Task: estimate the r2SCAN result for a substitutional Pd impurity at the B site in zinc-blende BN (remark: this charge state isn't settled).
Answer: Pd–N nearest-neighbour bond length for charge +1 1.85 Å and Δr(Pd) from the lattice site, q = +1 0.00 Å